When the Si(111)/Er5Si3 interface is calculated with DFT-r2SCAN, the specific interfacial energy is 0.70 J m-2.
When the ZnS(001)/ZrMo2 interface is calculated with DFT-r2SCAN, the specific interfacial energy is 0.07 J m-2.
We ran DFT-r2SCAN on the AlN(000-1)/Mo2N interface and found that its specific interfacial energy is 1.77 J m-2.
When the InGaAs2(110)/CuAl interface is calculated with DFT-r2SCAN, the specific interfacial energy is 0.96 J m-2.
We ran DFT-r2SCAN on the c-BN(001)/AuCu interface and found that its specific interfacial energy is 4.83 J m-2.
We ran DFT-r2SCAN on TaSi2 on GaAs(110) and found that its specific interfacial energy is 1.51 J m-2.
We ran DFT-r2SCAN on the GaAs(001)/Hf5Ga3 interface and found that its specific interfacial energy is -0.17 J m-2.
We ran DFT-r2SCAN on the SiGe(110)/Ti3Rh5 interface and found that its specific interfacial energy is -0.05 J m-2.